DFT-r2SCAN run on FeSb2 [Pnnm], started as Pnn2 (remark: doubtful: it includes the strain energy of another functional's geometry) finished: E_form = 0.15 eV/atom [measured: formation enthalpy = -15.1 kJ/mol (298 K)]
DFT-PBEsol run on ReCu2Cl6 [R-3] (remark: not the ground state; doubtful: it includes the strain energy of another functional's geometry) finished: E_form = -0.57 eV/atom
DFT-PBEsol run on ScInAl2O6 [P-3m1] finished: E_form = -2.84 eV/atom
PET-OMat-S (machine-learned potential) run on WNiSi4 [C2/m] finished: E_form = -0.16 eV/atom
SCAN run on CdVO3 [P4mm] (remark: doubtful: it includes the strain energy of another functional's geometry) finished: E_form = -1.97 eV/atom
DFT-PBE run on Pd3Cd3As2 [Pm] finished: E_form = -0.21 eV/atom
PBE+D3(BJ) run on ordered ReS1.5Se0.5 [P3m1] finished: E_form = -0.33 eV/atom
TPSS run on C14 TiZn2 [P63/mmc] (remark: doubtful: it includes the strain energy of another functional's geometry) finished: E_form = -0.18 eV/atom
rev-vdW-DF2 run on In2MnGeTe5 [P3m1] finished: E_form = -0.15 eV/atom
optB88-vdW run on PbGeSi14 [P-42m] (remark: doubtful: it includes the strain energy of another functional's geometry) finished: E_form = 0.10 eV/atom
MACE-MPA-0 (machine-learned potential) run on Pb2SbNbO6 [Amm2] finished: E_form = -1.79 eV/atom
DFT-r2SCAN run on HfSe2O6 [P21/c] (remark: doubtful: it includes the strain energy of another functional's geometry) finished: E_form = -1.80 eV/atom